pristine Mo(110), diethylzinc adsorbed on a full inhibitor layer of butanethiol (bound by BuSH → C4H9S* + ½ H2; 5.9 per nm²), 1.54 nm² cell, gas at 10 Pa; transition-state theory on rev-vdW-DF2//r2SCAN+rVV10 (remark: not checked against measurements; with estimated vibrations); lg θ$_{eq}$ for molecular adsorption at 250 °C, with no reactions considered: -10.4
OH-terminated hexagonal La$_{2}$O$_{3}$(0001) at a coverage of 10.0 OH nm⁻², MoO2Cl2 adsorbed on a full inhibitor layer of aniline (bound by aniline + OH* → C6H6N* + H2O; 3.3 per nm²), less one molecule per cell,, 1.20 nm² cell, gas at 10 Pa; transition-state theory on r2SCAN+rVV10 (remark: not checked against measurements; the slab has a lower form; the surface has many forms, and lower ones may exist; with estimated vibrations); lg θ$_{eq}$ for molecular adsorption at 400 °C, with no reactions considered: -2.8
bare W(110), MoCl5 adsorbed on a full inhibitor layer of FC6H4NH2 (bound by FC6H4NH2 → C6H5NF* + ½ H2; 2.7 per nm²), 1.48 nm² cell, gas at 10 Pa; transition-state theory on optB88-vdW//r2SCAN+rVV10 (remark: not checked against measurements; each molecule is taken to wait as the bound ion; it binds more strongly between the inhibitors; the adsorbed precursor is ionized, so this holds only at about one per cell; with estimated vibrations); lg θ$_{eq}$ for molecular adsorption at 400 °C, with no reactions considered: -1.4
pristine Ru(0001), tetrakis(dimethylamido)hafnium adsorbed on a full inhibitor layer of butylsilane (bound by SiH3(nBu) → SiC4H10* + H2; 6.3 per nm²), 1.57 nm² cell, gas at 10 Pa; transition-state theory on rev-vdW-DF2//r2SCAN+rVV10 (remark: not checked against measurements; the reference layer relaxed to a lower form; with estimated vibrations); lg θ$_{eq}$ for molecular adsorption at 250 °C, with no reactions considered: -10.5
clean (100)-oriented TiN surface, (cyclopentadienyl)indium adsorbed on a full inhibitor layer of aniline (bound by aniline → C6H6N* + ½ H2; 4.5 per nm²), 1.78 nm² cell, gas at 10 Pa; transition-state theory on optB88-vdW//r2SCAN+rVV10 (remark: not checked against measurements; its electronic state is in doubt; with estimated vibrations); lg θ$_{eq}$ for molecular adsorption at 250 °C, with no reactions considered: -9.3
clean (110)-oriented NiAl surface, HfCl4 adsorbed on a full inhibitor layer of butanethiol (bound by BuSH → C4H9S* + ½ H2; 6.5 per nm²), 0.92 nm² cell, gas at 10 Pa; transition-state theory on r2SCAN+rVV10 (remark: not checked against measurements; with estimated vibrations); lg θ$_{eq}$ for molecular adsorption at 250 °C, with no reactions considered: -10.3
fully OH-covered 4H-SiC(0001) with one OH on each top Si site, (1-ethyl-1,4-cyclohexadiene)(ethylbenzene)ruthenium adsorbed, 0.98 nm² cell, gas at 10 Pa; transition-state theory on optB88-vdW//r2SCAN+rVV10 (remark: not checked against measurements; crowded by its periodic images; on the hexagonally stacked one of this polytype's two terraces); lg θ$_{eq}$ for molecular adsorption at 250 °C, with no reactions considered: -4.0
pristine Pt(111), (ethylcyclopentadienyl)(pyrrolyl)ruthenium adsorbed, 1.07 nm² cell, gas at 10 Pa; transition-state theory on rev-vdW-DF2//r2SCAN+rVV10 (remark: this method missed its lab check on desorption; a lower, reacted state exists; its electronic state is in doubt); lg θ$_{eq}$ for molecular adsorption at 250 °C, with no reactions considered: 0.0
clean (100)-oriented TiC surface, tricarbonyl(trimethylenemethane)ruthenium adsorbed on a full inhibitor layer of butanethiol (bound by BuSH → C4H9S* + H*; 2.5 per nm²), less one molecule per cell,, 1.21 nm² cell, gas at 10 Pa; transition-state theory on r2SCAN+rVV10 (remark: not checked against measurements; with estimated vibrations); lg θ$_{eq}$ for molecular adsorption at 250 °C, with no reactions considered: -0.8
hydroxylated monoclinic HfO2(-111), with 2.3 terminal OH and 2.3 bridging OH per nm², MoO2Cl2 adsorbed on a full inhibitor layer of butanethiol (bound by BuSH + OH* → C4H9S* + H2O; 3.8 per nm²), 1.31 nm² cell, gas at 10 Pa; transition-state theory on ωB97M-V//r2SCAN+rVV10 (remark: not checked against measurements; with estimated vibrations); lg θ$_{eq}$ for molecular adsorption at 400 °C, with no reactions considered: -4.8
pristine Cu(111), bis(ethylcyclopentadienyl)ruthenium adsorbed on a full inhibitor layer of octylphosphonic acid (bound by OctPO3H2 → PC8H18O3* + ½ H2; 5.4 per nm²), 1.48 nm² cell, gas at 10 Pa; transition-state theory on optB88-vdW//r2SCAN+rVV10 (remark: not checked against measurements; with estimated vibrations); lg θ$_{eq}$ for molecular adsorption at 250 °C, with no reactions considered: -9.1
wurtzite-type CoO(0001) surface with a bridging OH coverage of 5.7 nm⁻² (model of the native oxide of Co), tricarbonyl(trimethylenemethane)ruthenium adsorbed on a full inhibitor layer of butylphosphonic acid (bound by BuPO3H2 → PC4H10O3* + H*; 2.8 per nm²), less one molecule per cell,, 1.40 nm² cell, gas at 10 Pa; transition-state theory on r2SCAN+rVV10 (remark: not checked against measurements; with estimated vibrations); lg θ$_{eq}$ for molecular adsorption at 250 °C, with no reactions considered: -5.1
hydroxylated rutile SnO$_{2}$(110) carrying 4.7 terminal OH per nm² and 4.7 bridging OH per nm², MoF6 adsorbed, 1.29 nm² cell, gas at 10 Pa; transition-state theory on HSE06-D3(BJ)//r2SCAN+rVV10 (remark: not checked against measurements; includes a surface proton's move; sensitive to the slab's thickness); lg θ$_{eq}$ for molecular adsorption at 250 °C, with no reactions considered: -1.5
Si$_{0.5}$Ge$_{0.5}$(100) surface with each dimer's Si bearing OH and its Ge bearing H, on alternate sides of the dimer row, bis(ethylcyclopentadienyl)ruthenium adsorbed on a full inhibitor layer of (dimethylamino)trimethylsilane (bound by SiMe3(NMe2) + H* → SiC3H9* + C2H7N; 3.3 per nm²), 1.22 nm² cell, gas at 10 Pa; transition-state theory on ωB97M-V//r2SCAN+rVV10 (remark: not checked against measurements; one random arrangement of the alloy; with estimated vibrations); lg θ$_{eq}$ for molecular adsorption at 250 °C, with no reactions considered: -9.0
pristine Ir(111), tetrakis(dimethylamido)hafnium adsorbed on a full inhibitor layer of aniline (bound by aniline → aniline*; 1.3 per nm²), 1.59 nm² cell, gas at 10 Pa; transition-state theory on rev-vdW-DF2//r2SCAN+rVV10 (remark: not checked against measurements; with estimated vibrations); lg θ$_{eq}$ for molecular adsorption at 250 °C, with no reactions considered: -5.7
a-Al$_{2}$O$_{3}$ (F coverage: 7.2 nm⁻²), (1-ethyl-1,4-cyclohexadiene)(ethylbenzene)ruthenium adsorbed, 1.11 nm² cell, gas at 10 Pa; transition-state theory on HSE06-D3(BJ)//r2SCAN+rVV10 (remark: not checked against measurements; one patch of a glass that a learned potential made; the slab has a lower form); lg θ$_{eq}$ for molecular adsorption at 250 °C, with no reactions considered: -0.9
β-Si3N4(0001) with 6.0 OH and 6.0 NH per nm², carrying the product of O-H* + Ru(cymene)(chd) → O-Ru(cymene)(chd·H)*, H2 adsorbed, 1.50 nm² cell, gas at 10 Pa; transition-state theory on r2SCAN+rVV10 (remark: not checked against measurements; the slab has a lower form); lg θ$_{eq}$ for molecular adsorption at 250 °C, with no reactions considered: -8.0
amorphous TiO$_{2}$ with 4.1 OH per 100 Å² of surface, TiCl4 adsorbed on a full inhibitor layer of (dimethylamino)trimethylsilane (bound by SiMe3(NMe2) + H* → SiC3H9* + C2H7N; 3.4 per nm²), less one molecule per cell,, 1.46 nm² cell, gas at 10 Pa; transition-state theory on ωB97M-V//r2SCAN+rVV10 (remark: not checked against measurements; it binds more strongly between the inhibitors; one patch of a glass that a learned potential made; rates may be too high at low temperature; with estimated vibrations); lg θ$_{eq}$ for molecular adsorption at 250 °C, with no reactions considered: -2.5
bare Co(0001), bis(ethylcyclopentadienyl)ruthenium adsorbed on a full inhibitor layer of bis(dimethylamino)dimethylsilane (bound by SiMe2(NMe2)2 → SiC6H17N2* + ½ H2; 0.7 per nm²), 1.47 nm² cell, gas at 10 Pa; transition-state theory on rev-vdW-DF2//r2SCAN+rVV10 (remark: not checked against measurements; with estimated vibrations); lg θ$_{eq}$ for molecular adsorption at 250 °C, with no reactions considered: -6.5
amorphous WO3 with 4.1 OH per nm² (a model of tungsten's native oxide), carrying the product of O-H* + RuCp2 → O-Ru(C5H5)* + CpH, H2 adsorbed, 1.46 nm² cell, gas at 10 Pa; transition-state theory on optB88-vdW//r2SCAN+rVV10 (remark: not checked against measurements; one patch of a glass that a learned potential made; the precursor's own reaction is doubtful); lg θ$_{eq}$ for molecular adsorption at 250 °C, with no reactions considered: -6.7
amorphous SiO2 with 4.1 Si-CH3 per nm², bis(ethylbenzene)molybdenum adsorbed, 1.45 nm² cell, gas at 10 Pa; transition-state theory on r2SCAN+rVV10 (remark: not checked against measurements; one patch of a glass that a learned potential made; the slab may have a lower form); lg θ$_{eq}$ for molecular adsorption at 250 °C, with no reactions considered: -8.1
bare (100)-oriented Ge surface reconstructed into a p(2×2) pattern of tilted dimers, Si3H8 adsorbed, 1.28 nm² cell, gas at 10 Pa; transition-state theory on HSE06-D3(BJ)//r2SCAN+rVV10 (remark: not checked against measurements); lg θ$_{eq}$ for molecular adsorption at 250 °C, with no reactions considered: -3.9
silicon (100)-(2×1) surface in which every dimer carries one NH$_{2}$ group and one hydrogen atom (NH$_{2}$ always on the same side of the row), RuO4 adsorbed, 1.18 nm² cell, gas at 10 Pa; transition-state theory on rev-vdW-DF2//r2SCAN+rVV10 (remark: not checked against measurements; a lower, reacted state exists; an electron probably moves on adsorption); lg θ$_{eq}$ for molecular adsorption at 250 °C, with no reactions considered: -4.8
amorphous Si$_{2}$N$_{2}$O substrate exposing 1.7 NH$_{2}$, 3.4 OH and 3.4 NH sites per square nanometer, tricarbonyl(2,3-dimethylbutadiene)ruthenium adsorbed, 1.18 nm² cell, gas at 10 Pa; transition-state theory on optB88-vdW//r2SCAN+rVV10 (remark: not checked against measurements; one patch of a glass that a learned potential made; the slab has a lower form); lg θ$_{eq}$ for molecular adsorption at 250 °C, with no reactions considered: -6.1
amorphous MoO$_{3}$ with 4.1 × 10¹⁴ OH/cm² (model of Mo native oxide), H2O adsorbed on a full inhibitor layer of ethanol (bound by EtOH + OH* → C2H5O* + H2O; 3.4 per nm²), 1.46 nm² cell, gas at 10 Pa; transition-state theory on HSE06-D3(BJ)//r2SCAN+rVV10 (remark: r2SCAN+rVV10 missed its lab check on layers' densities and losses; one patch of a glass that a learned potential made); lg θ$_{eq}$ for molecular adsorption at 250 °C, with no reactions considered: -12.0